Simulation summary

ordered W$_{0.5}$Mo$_{0.5}$Te$_2$ in #31, atomically thin sheet, 1 layer thick by PBE+D3(BJ) => density of states at the Fermi energy 0.193 states/eV per atom
TiSnS2Se2 in P2/m by PBE+D3(BJ) => density of states at the Fermi energy 0.258 states/eV per atom
MoSe$_4$Ta in #8, atomically thin sheet, 2-layer slab by LDA => density of states at the Fermi energy 0.565 states/eV per atom
(010) HfMoP$_2$ surface in #44, film thickness 6.8 Å by WC => density of states at the Fermi energy 0.768 states/eV per atom
ordered Zr$_{0.5}$Ti$_{0.5}$Se$_2$ in #10, atomically thin sheet, 3-layer slab by PBE+D3(BJ) => density of states at the Fermi energy 0.162 states/eV per atom
CoB in Pnma, (001) surface, 5.8 Å film by r²SCAN => density of states at the Fermi energy 0.687 states/eV per atom
(100) MoTa surface in #65, film thickness 9.7 Å by PBE => density of states at the Fermi energy 1.257 states/eV per atom
(110) B2 MgSc surface, film thickness 12.6 Å by RPBE => density of states at the Fermi energy 1.318 states/eV per atom
gamma-TiCu in P4/nmm, (100) surface, 4.6 Å film by PBE => density of states at the Fermi energy 0.909 states/eV per atom
SSbScTe$_2$ in #160 by LDA (VWN) => density of states at the Fermi energy 0.009 states/eV per atom
(001) Cr3S4-type Co$_3$Se$_4$ surface, film thickness 5.3 Å by LDA => density of states at the Fermi energy 0.944 states/eV per atom, near-E$_F$ spin polarization -7.19 %, largest atomic spin magnetic moment 0.181 Bohr magnetons
(110) rock salt NTi surface, film thickness 5.9 Å by PBE => density of states at the Fermi energy 0.465 states/eV per atom
Ca$_2$InN in #63 by r²SCAN (remark: doubtful) => density of states at the Fermi energy 0.261 states/eV per atom
(010) NiPtSi$_2$ surface in #31, film thickness 10.8 Å by PBEsol => density of states at the Fermi energy 0.290 states/eV per atom
(111) Ag$_2$Ru surface in #225, film thickness 7.2 Å by LDA => density of states at the Fermi energy 0.813 states/eV per atom, near-E$_F$ spin polarization -58.07 %, largest atomic spin magnetic moment 1.581 Bohr magnetons
(110) ordered Ta$_{0.5}$Nb$_{0.5}$Se$_4$ surface in #89, film thickness 12.5 Å by PBEsol (remark: doubtful) => density of states at the Fermi energy 0.245 states/eV per atom